compound & space group & case & functional & result \\
\hline
Hf2Ge & I4/mcm & - & r2SCAN meta-GGA & density of states within about 0.2 eV of the Fermi level 0.364 states/eV per atom \\
La$_{2}$Ni$_{2}$Ga (100) & Cmmm, #65 & film 3.9 angstroms in thickness & DFT (PBEsol) & density of states within about 0.2 eV of the Fermi level 0.876 states/eV per atom \\
LaY$_{4}$Al$_{2}$ & R-3m, #166 & - & HSE12s & density of states within about 0.2 eV of the Fermi level 0.708 states/eV per atom \\
Ta$_{3}$NbC$_{2}$N$_{2}$ (11-20) & P-6m2, #187 & film 6.0 angstroms in thickness & HSE06 hybrid DFT & density of states within about 0.2 eV of the Fermi level 0.439 states/eV per atom \\
NiZnAl$_{4}$ (110) & I4$_{1}$/amd, #141 & film 6.1 angstroms in thickness & BEEF-vdW & density of states within about 0.2 eV of the Fermi level 0.462 states/eV per atom \\
Hf$_{4}$AuSnN$_{2}$ & P-6m2, #187 & - & r2SCAN+SOC & density of states within about 0.2 eV of the Fermi level 0.339 states/eV per atom \\
Co$_{2}$PdNi$_{4}$ (11-20) & R-3m, #166 & film 5.0 angstroms in thickness & r2SCAN+rVV10 & density of states within about 0.2 eV of the Fermi level 0.927 states/eV per atom; spin polarisation near the Fermi level -61.26 %; largest spin moment on one atom 2.156 μB \\
TaNbC (11-20) & P3m1, #156 & film 4.7 angstroms in thickness & DFT (PBEsol) & density of states within about 0.2 eV of the Fermi level 0.825 states/eV per atom \\
InVCGe & R3m, #160 & sheet, thickness 1 layer & r2SCAN+rVV10 & density of states within about 0.2 eV of the Fermi level 0.457 states/eV per atom \\
CaMgNi$_{2}$In$_{4}$ (010) & Amm2, #38 & film 4.2 angstroms in thickness & r2SCAN+rVV10 & density of states within about 0.2 eV of the Fermi level 0.523 states/eV per atom \\
RuNbO$_{4}$ (100) & P-42$_{1}$m, #113 & film 7.2 angstroms in thickness & r2SCAN meta-GGA & density of states within about 0.2 eV of the Fermi level 0.476 states/eV per atom \\
MgGa3 & Pm-3m & (111) surface, 11.9 Å film & BEEF-vdW & density of states within about 0.2 eV of the Fermi level 0.374 states/eV per atom \\
Ca$_{2}$AgIn & Fm-3m, #225 & - & r2SCAN meta-GGA & density of states within about 0.2 eV of the Fermi level 0.607 states/eV per atom; mean Fermi velocity 6.853 10⁵ m/s; shear modulus (Hill average) 19.15 GPa; Young's modulus (Hill average) 49.47 GPa; elastic constant C11 50.84 GPa; elastic constant C12 33.97 GPa \\
Au$_{3}$Ag$_{3}$Ga (0001) & P6$_{3}$/m, #176 & film 11.8 angstroms in thickness & DFT (PBEsol) & density of states within about 0.2 eV of the Fermi level 0.326 states/eV per atom \\
V$_{3}$Mo$_{2}$Cr$_{4}$ (10-10) & P-3m1, #164 & film 7.2 angstroms in thickness & DFT (PBEsol) & density of states within about 0.2 eV of the Fermi level 1.011 states/eV per atom \\
PtPd2Al & I4/mcm & - & DFT-LDA & density of states within about 0.2 eV of the Fermi level 0.567 states/eV per atom \\